Within PBE0-D3(BJ)//ωB97X-D3(BJ), the reactant complex of the gas-phase ligand exchange TaCl5 + SiH3N(CH3)2 → Ta(N(CH3)2)Cl4 + SiH3Cl (singlet) (remark: not checked against measurements) is found to have an enthalpy change from the free reactants at 298 K of -78.6 kJ/mol.